## Sc<sub>3</sub>Cd<sub>2</sub>In (P4/mmm)
DFT (r2SCAN) results
minimum optical phonon frequency ω<sub>min</sub> at the Γ point (imaginary modes negative): 83.28 cm⁻¹

## Ca3MgGe4O12 (Pm)
rigid-ion Morse (force field) results
minimum optical phonon frequency ω<sub>min</sub> at the Γ point (imaginary modes negative): 41.75 cm⁻¹